DFT results

r2SCAN meta-GGA run on VPd5Pt4 (space group C2/m) finished: density of states at the Fermi level = 0.94 per eV per atom
r2SCAN+rVV10 run on C18H20N2O6S2 (space group C2) finished: magnitude of the S quadrupole coupling constant = 51.1 MHz, highest nuclear quadrupole resonance frequency of sulfur = 26.9 MHz